Calculated properties

r2SCAN+rVV10 shifted to the HSE06 gap predicts that triclinic C26H32CaN2O14P2 (No. 2) has an onset of direct absorption at 1 per μm of 4.07 eV, a calculated onset above band gap of 0.49 eV, an onset of direct absorption at 10 per μm of 4.30 eV, a direct absorption at 589 nm of 0.00 per μm and an efficiency of an ideal solar cell 0.5 μm thick by direct absorption of 0.3 %.

DFT-r2SCAN predicts that orthorhombic NdPdCd2 (No. 63) has a reflectance (450 nm) of 58 %, a reflectance (550 nm) of 58 %, a reflectance (633 nm) of 53 % and a reflectance (650 nm) of 51 %.

r2SCAN shifted to the HSE06 gap gives CaAl9ZrO15(BO3) (P63/m) a refractive index at long wavelengths of 1.75, an electronic permittivity of 3.07, a refractive index at 589 nm of 1.77, a birefringence at long wavelengths of 0.025, a birefringence at 589 nm of 0.027 and a Abbe number of 71. Experiment gives it a refractive index of 1.816 (painite, at 589 nm, in the basal plane) and a size of the birefringence of 0.029 (painite, single crystal, at 589 nm).

DFT-r2SCAN predicts that NbPd2Cu (I4/mmm) has a site moments (Nb) of 0.10 μB.

DFT-r2SCAN gives hexagonal ScRhAs (No. 189) a permittivity at 633 nm (ε1) of 8.5 and a permittivity at 633 nm (ε2) of 14.

DFT-r2SCAN predicts that orthorhombic HfFeSi2 (No. 62) has a plasma frequency of 2.01 eV, a rms Fermi velocity of 3.35 ×10⁵ m/s, a resistivity times mean free path of 42.0 ×10⁻¹⁶ Ω m², a lowest plasma frequency of 0.92 eV, a highest plasma frequency of 2.73 eV and a resistivity times mean free path along best axis of 24.5 ×10⁻¹⁶ Ω m².

r2SCAN+rVV10 gives rhombohedral La8P3SeS4 (No. 166) a nearest neighbours (La–S) of 2.93 Å, a nearest neighbours (La–P) of 2.96 Å and a nearest neighbours (La–Se) of 3.03 Å.

DFT-r2SCAN gives Sr2Rh (Fm-3m) an electrons per atom (filled shells, Rh 4d) of 9.2 and a band centre from the Fermi level (filled shells, Rh 4d) of -1.37 eV.